- Nb5Si3 (I4/mcm), (001) surface, ending in 2 Nb over NbSi2: r2SCAN vacuum work function 3.87 eV
- cubic Sr6Mg23 (Fm-3m), (1 1 0) face, terminated by half a layer of Mg over 2 Sr: r2SCAN vacuum work function 3.17 eV
- hexagonal ScCuSi (P-62m), (11-21) face, terminated by 2 Si over 2 Sc: r2SCAN vacuum work function 4.27 eV
- hexagonal HoPtIn (P-62m), (11-21) face, terminated by 2 Pt over 2 Ho: r2SCAN vacuum work function 3.74 eV
- rhombohedral Zr3Pt4 (R-3), (10-11) face, terminated by Zr over Pt and Pt: r2SCAN vacuum work function 4.05 eV
- orthorhombic Y3SbTe2 (Immm), (0 1 1) face, terminated by Y over Sb: r2SCAN+rVV10 vacuum work function 2.97 eV
- cubic Y4Si3 (I-43d), (1 0 0) face, terminated by 2 Y over 2 Si: r2SCAN vacuum work function 3.13 eV
- hexagonal NdAuIn (P-62m), (0001) face, terminated by Nd3Au over Au2In3: r2SCAN vacuum work function 2.89 eV